DFT results

substitutional H on an O site (H_O) in low-density amorphous InGaZnO4 (5.53 g/cm³) was studied in HSE06 (relaxed in HSE06) (remark: a learned potential made the glass; not checked against measurements; the RPA puts such levels lower in energy; some of its traps are shallow in r2SCAN, and may ionise in a larger cell), where its standard deviation of the ε(+1/-1) transition level across defect sites equals 0.28 eV and its site-to-site variation (standard deviation) of the +1/-1 level, after any energetically favourable hop at each charge equals 0.25 eV.